## orthorhombic Zn(HF)F2·H2O [Cmc21]
HSE06+D3 results
V/N: 9.5 Å³ per atom

## Ca4Pt2Si [P4/mmm]
r²SCAN results
V/N: 24.8 Å³ per atom

## KTa(BO3)2 [Pa-3]
r²SCAN results
V/N: 11.7 Å³ per atom

## tetragonal SrCaCuO2I2 [P4nc]
optB88-vdW results
theoretical density: 4.79 g/cm3
formation energy with respect to competing phases: 37 meV per atom
D(EF): 0.16 per eV per atom

## tetragonal potassium yttrium niobium chloride (KYNb2Cl12) [P4/mcc]
r2SCAN+rVV10 results
magnetization M: 0.00 μB/atom

## Ba2Nd2Cd2H [P-4m2]
r2SCAN+rVV10 results
bulk modulus B: 28 GPa

## monoclinic gadolinium magnesium zirconium oxide (Gd2MgZrO6) [P21/c]
r2SCANh results
calculated bandgap: 5.88 eV

## tetragonal tantalum platinum silicide (TaPt5Si) [P4/mmm], neutral V_{Pt} defect, Pt-rich
r²SCAN results
E_f: 1.23 eV

## orthorhombic manganese aluminum telluride (Mn2AlTe4) [Pnma]
r²SCAN results
ΔHf: -0.51 eV per atom

## hexagonal rubidium scandium telluride (Rb2Sc6Te9) [P-62m]
r2SCAN+rVV10 results
V/N: 32.2 Å³ per atom

## cubic Co-Ni-Zn compound CoNi2Zn [Fm-3m]
r²SCAN results
V/N: 11.3 Å³ per atom

## tetragonal copper magnesium oxide (Cu2MgO4) [I41/a]
HSE results
calculated Eg (direct): 2.12 eV

## orthorhombic cesium scandium fluoride (CsScF4) [Pmmn]
r²SCAN results
theoretical density: 3.94 g/cm3
formation energy with respect to competing phases: -1 meV per atom
E_coh: 5.27 eV per atom

## monoclinic lithium molybdenum nitride (Li5Mo7N12) [Pm]
r²SCAN results
V/N: 9.3 Å³ per atom

## triclinic gadolinium lutetium molybdenum oxide (GdLu7Mo12O48) [P1]
r²SCAN results
bulk modulus B: 84 GPa

## cubic CuBC4N4 (copper(I) tetracyanoborate) [P-43m], (110) facet
HSE06, as a correction to r2SCAN+rVV10 results
HSE06-calculated ionization energy (IE): 8.23 eV
EA (HSE06): 3.39 eV